First-principles data

formula, space group, system, method, remark, substitutional energy [eV]
IrGe4, P3121, "Na dopant on a Ge site (site 2 of 3), sublattice concentration 1/24", HSE06 hybrid DFT, -, 1.37
ordered HfS1.5Se0.5, -, "P dopant on a Se site in a sheet, sublattice concentration 1/6", DFT (PBEsol), doubtful, 2.12
TiMoGe4, C2/m, "Zr dopant on a Ti site, sublattice concentration 1/6", HSE06 hybrid DFT, -, -0.10
WMo2Cr, P4mm, "Ta dopant on a W site, sublattice concentration 1/8", WC, doubtful: it includes the strain energy of another functional's geometry, -0.47
powellite (calcium molybdate), -, "Ir dopant on a Ca site, sublattice concentration 1/8", HSE06 hybrid DFT, -, 10.11
NbPd3Zn2, P4/mmm, "Mo dopant on a Nb site, sublattice concentration 1/4", HSE06 hybrid DFT, -, 0.91
stannite Cu2HgSiTe4, I-42m, "Zn substituting for Hg, 1 in 5", r²SCAN+D3(BJ), doubtful: it includes the strain energy of another functional's geometry, -0.59
SnTe2, P63mc, "Al substituting for Sn, 1 in 8", rVV10, -, -0.20
ordered Ga0.5Al0.5N, R3m, "O dopant on a N site (next to 1 Al and 3 Ga), sublattice concentration 1/16", PBEsol+D3, doubtful: it includes the strain energy of another functional's geometry, -0.90
L12 Fe3Ga, -, "Ir dopant on a Ga site, sublattice concentration 1/8", r2SCAN meta-GGA, -, 1.04
GeBi4Se7, P-3m1, "Pb dopant on a Bi site (site 2 of 2), sublattice concentration 1/12", rev-vdW-DF2, -, 0.30
h-TiAl2, -, "vanadium dopant on a Ti site, sublattice concentration 1/12", DFT (PBEsol), -, 0.73
V3Mo5N8, P-3m1, "B dopant on a N site (next to 3 Mo and 3 V), sublattice concentration 1/16", DFT-LDA, doubtful: it includes the strain energy of another functional's geometry, 2.14
Fr2CrSe2, Ibam, "Fe dopant on a Cr site, sublattice concentration 1/6", r2SCAN meta-GGA, -, 0.46
Ti2WAl, Fm-3m, "Hf substituting for Ti, 1 in 16", rev-vdW-DF2, doubtful: it includes the strain energy of another functional's geometry, 0.39
YPd5Al2, Fmmm, "Ni dopant on an Al site, sublattice concentration 1/8", DFT (PBEsol), -, 2.04
Sr2OI2, Ibam, "Br substituting for I, 1 in 12", r2SCAN meta-GGA, -, -0.54
Sr2Rh3Sn, R-3m, "Bi dopant on a Sn site, sublattice concentration 1/4", DFT-LDA, -, 0.58
Ge11Si, C2, "In substituting for Si, 1 in 4", SevenNet-l3i5 (machine-learned potential), -, 0.49
FeSi (iron monosilicide), Pm-3m, "Co dopant on a Fe site, sublattice concentration 1/16", DFT (PBEsol), -, 0.42
Al4Zr2C5, C2/m, "Mo substituting for Zr, 1 in 6", DFT (PBEsol), doubtful: it relaxed to a cell whose proportions differ from the given one's by over 8%, 2.11
NbAs (niobium arsenide), I41md, "Pt dopant on an As site, sublattice concentration 1/18", HSE06 hybrid DFT, doubtful: it includes the strain energy of another functional's geometry, 2.92
LiZrPdAl, F-43m, "Be dopant on a Li site, sublattice concentration 1/8", DFT (PBEsol), -, 0.70
kesterite CZTS, -, "Ga dopant on a Cu site (site 1 of 2), sublattice concentration 1/10", DFT (PBEsol), -, 0.82